Simulation summary

| formula | symmetry | theory | largest on-site spin moment [Bohr magnetons] |
|---|---|---|---|
| Sr2FeP2O8 | C2/m | PBE+U | 3.750 |
| V2Cd9Ga3 | P-3m1, trigonal | PBE | 0.000 |